DFT results

compound, space group, case, theory, theoretical smallest valence-to-conduction band gap at the same k-point [eV]
ordered PbS0.2Te0.8, "I4/mmm, no. 139", "(001) biaxial strain, ε∥ = +2%, ε⊥ = 0", DFT-HSE06, 0.862